Simulation summary

SnSi2Ge3 [P3m1], (11-20) surface, 6.0 Å film, hydrogen-capped
functional: LDA
slab thickness between the outermost non-H nuclei: 4.288 angstrom
closest contact distance among atoms other than hydrogen: 2.367 angstrom

Ba2SrTi3O9 [Pm], neutral Ti-on-Ba antisite (site 2 of 2), 30-atom cell, from the pure elements
functional: SevenNet-l3i5 (machine-learned potential)
E_form: 2.50 eV

(11-20) BaAgAs surface [#194], film 9.1 angstroms in thickness
functional: WC
VBM depth below vacuum: 3.15 eV

Cu3Au-type Cu3Pt, substitutional silver impurity at the copper site (Ag_{Cu}), 1/24 substitution
functional: vdW-DF
remark: doubtful: it includes the strain energy of another functional's geometry
energy of substitution: 0.58 eV

TlInAl2Br8 [#2]
functional: rev-vdW-DF2
a-axis length: 6.417 angstrom
unit-cell edge length b: 7.588 angstrom
cell length c: 8.208 angstrom
density: 4.724 g/cm3
mean NN distance: 2.635 angstrom
average interlayer spacing: 5.714 angstrom

Sn3GeSe8 [#10], nanosheet, 2-layer
functional: r²SCAN+D3(BJ)
VBM depth below vacuum: 6.15 eV

platinum [#225], neutral single vacancy (V_{Pt}), 27-atom supercell, referenced to the pure elements
functional: GFN1-xTB (tight binding)
E_form: -0.31 eV
experimental value: Pt (fcc, Fm-3m): vacancy formation energy 1.51 eV (monovacancy, quenching)

gallium germanium telluride, neutral gallium monovacancy (V_{Ga}) in a sheet, 24 atoms/cell
functional: RPBE
remark: doubtful: the moment doesn't fit the electron count, so bands are partly filled on this k-mesh
total magnetization of the cell: 0.778 Bohr magnetons
maximum spin magnetic moment on a single atom: 0.196 Bohr magnetons